Calculated properties

At the r²SCAN+D3(BJ)-ATM level, C₆F₄Br₂ (space group P2₁/c, monoclinic) shows a hole mass (harmonic mean over directions) of 2.366 m_e.
At the rev-vdW-DF2 level, SnGeSe2 (space group Pmc21) shows an energy relative to the P21/c order of 2.229 meV/atom.
At the DFT (PBEsol) level, K4ThO4 (space group C2/m) (remark: doubtful) shows a hole mass (harmonic mean over directions) of 3.025 m_e.
According to DFT (r2SCAN), Hg₄Mg₂SeTe₅ (space group Cm, monoclinic) has a hole mass (harmonic mean over directions) of 0.106 m_e.
At the DFT (PBEsol) level, Ti₂CoRuGe₂ (space group Pmc2₁, orthorhombic) shows an elastic Debye temperature of 396.3 K.
At the DFT (r2SCAN) level, LaNbO4 (space group I41/amd) (remark: doubtful) shows a hole mass (harmonic mean over directions) of 1.740 m_e.
At the DFT (r2SCAN) level, KNaMnH₆ (space group P4/nmm, tetragonal) shows a computed band gap of 3.27 eV.
At the DFT (r2SCAN) level, Co₂Si (space group P6₃/mmc, hexagonal) shows a computed band gap of 0.00 eV. Measurements on Co2Si (Pnma) find a band gap of 0 eV (metallic, no gap).
At the HISS level, CoPd₃ (space group P4/nmm, tetragonal) (remark: doubtful) shows a largest spin moment on one atom of 2.042 μB. Experiment gives CoPd3 (phase not stated) an ordered moment of 2 μB (for Co, neutron diffraction).
At the DFT (r2SCAN) level, IrIn₂ (space group Fddd, orthorhombic) (uniaxial strain ∥ [100]: -0.75%) (remark: doubtful: the result may have an error that comes from the set-up or the analysis) shows a longest distance from In to its first shell of neighbours of 3.151 Å.
At the MACE-MPA-0 (machine-learned potential) level, PbH₄O₂Br₂ (space group C2/m, monoclinic) (remark: doubtful: it relaxed to a cell whose proportions differ from the given one's by over 8%) shows a volume of 20.5 Å³ per atom.
At the vdW-DF3-opt2 level, Ba₂Pd₃O₅ (space group Cmmm, orthorhombic) shows a volume of 16.1 Å³ per atom.